DFT results

Task: estimate the rev-vdW-DF2 result for the elementary step SiCl2F* → SiCl2* + F* over the silicon-terminated (021) facet of C49-phase TiSi2 (axis convention a < c < b) (remark: this method missed its lab check).
Answer: energy barrier for the surface reaction from the adsorbed initial state 0.74 eV

Task: estimate the r²SCAN+rVV10//rev-vdW-DF2 result for IrCp(CO)2 adsorbed on Al/Ir-terminated IrAl(110) (remark: the same calculation in rev-vdW-DF2 missed its lab check on binding energies).
Answer: harmonic free energy of adsorption at 10 Pa and 200 °C -1.82 eV, harmonic free energy of adsorption at 10 Pa and 300 °C -1.51 eV and harmonic free energy of adsorption at 10 Pa and 400 °C -1.22 eV

Q: What does CCSD(T) with measured sublimation enthalpies and rev-vdW-DF2's formation energy of the solid give for the reaction TaCp(CO)4(g) + 5/3 [AlH(CH3)2]3(g) → Al3Ta(s) + 2 Al(CH3)3(g) + CpH(g) + 4 CO(g) + 4 CH4(g)?
A: The enthalpy change of the reaction at 298 K is 0.84 eV.

Q: What does HSE06 on r²SCAN geometries give for an O atom (bonded to 4 Zn at 1.95 to 2.09 Å) in amorphous Ga-Zn oxide (Ga:Zn = 1:2) (defect-free, quenched sample 2) (remark: such values missed their lab check; a learned potential made the glass)?
A: The electric quadrupole coupling constant C_Q of the O-17 nucleus is -1.84 MHz.

Task: estimate the transition-state theory on ωB97M-V//r²SCAN+rVV10 result for the reaction C2H5O* + H2O → EtOH + OH* at a full inhibitor layer of ethanol (bound by EtOH + OH* → C2H5O* + H2O; 5.4 per nm²) on a-Al2O3 with a surface OH coverage of 7.2 per nm² (surface cell area 1.11 nm², p = 10 Pa) (remark: r2SCAN+rVV10 missed its lab check on layers' densities and losses; one patch of a glass that a learned potential made; the loss may only thin the layer; the reference surface relaxed to a lower form; the slab has a lower form).
Answer: lg(r_net / s⁻¹) per site, competing pathways excluded, T = 150 °C -0.2, lg(r_net / s⁻¹) per site, competing pathways excluded, T = 250 °C 0.0, lg(r_net / s⁻¹) per site, competing pathways excluded, T = 350 °C 0.1 and lg(r_net / s⁻¹) per site, competing pathways excluded, T = 450 °C 0.2

Q: What does B2GP-PLYP-D3(BJ)//ωB97X-D3(BJ) give for the gas-phase dissociative ionization e⁻ + Co(C2Me2)(CO)(NO) → Co(C2Me2)(CO)⁺ + NO + 2 e⁻ (C2Me2: 2-butyne) (remark: not checked against measurements)?
A: The thermochemical threshold E_th(0 K) is 7.76 eV.

Task: estimate the r2SCAN result for an O atom (bonded to 2 Ga and 1 Zn; 3.11 Å from the defect) at an O vacancy (charge +2; the missing O was bonded to 3 Ga and 1 Zn; nearest metals Ga at 2.1 Å, Ga at 2.3 Å, Ga at 2.8 Å, Zn at 2.9 Å and Ga at 3.1 Å) in amorphous Ga-Zn oxide (Ga:Zn = 5:1) (remark: not checked against measurements; a learned potential made the glass; includes a lasting rearrangement of the glass; without the cell's charged background, about 0.2 eV higher per unit of positive charge; with the core hole its sign may differ).
Answer: initial-state O 1s binding energy relative to the average for oxygen in the defect-free film 0.31 eV and O 1s binding energy shift in the initial-state approximation, relative to the same atom without the defect 0.21 eV

Q: What does r²SCAN+rVV10//rev-vdW-DF2 give for the reaction Al(N(CH3)2)2(MeCp)* → Al(N(CH3)2)2* + (MeCp)* on Al/Sc-terminated Al3Sc(111) (remark: this method puts whole depositions too far uphill)?
A: The ΔE_r (each adsorbed species calculated separately) is -0.80 eV.

Task: estimate the r²SCAN+rVV10 result for an O atom (bonded to C, and to Hf of the surface; accepting an H bond from O) of intact adsorbed acetylacetone (enol) on amorphous HfO2 surface at a coverage of 6.7 OH per nm² (coverage 0.84 × 10¹⁴ cm⁻²) (remark: one small patch, and a learned potential made the glass).
Answer: bond length d(O-C) 1.27 Å, O–Hf bond length to the surface 2.37 Å, H···acceptor distance of the hydrogen bond accepted from O 1.75 Å and height above the topmost non-hydrogen atom of the adsorbate-free surface -1.4 Å

Q: What does ωB97M-V/SMD//B3LYP-D4 give for the fourth transition state in the aqueous cleavage of the Ge-O bond of Ge(OH)F2-OGe(OH)3 (a cluster model of GeO2) by HF (3 further explicit waters, etchant at 1 mol/L, associative path; at this point: H transfer)?
A: The Ge–O(leaving group) Wiberg bond index is 0.32, the partial charge on the central Ge from IAO population analysis is 1.82 e and the IAO partial charge of the leaving oxygen atom is -0.77 e.

Q: What does HSE06 on r²SCAN geometries give for an O atom (bonded to 1 In and 2 Ga; 2.86 Å from the defect) at an O vacancy holding one H (charge +1; as H on metal; the missing O was bonded to 1 In, 1 Ga and 2 Zn; nearest metals Zn at 1.9 Å, Zn at 2.0 Å, Ga at 2.9 Å, Ga at 3.0 Å and In at 3.7 Å) in amorphous 4:2:3 indium-gallium-zinc oxide (remark: such values missed their lab check; a learned potential made the glass; includes a lasting rearrangement of the glass)?
A: The electric quadrupole coupling constant C_Q of the O-17 nucleus is 4.93 MHz.

Q: What does r²SCAN+rVV10 give for TaCl5 adsorbed on Si(111), with one H on each top Si atom (coverage 0.87 per nm², intact)?
A: The net Bader charge of the adsorbate is -0.08 e and the vacuum level shift upon adsorption is 0.20 eV.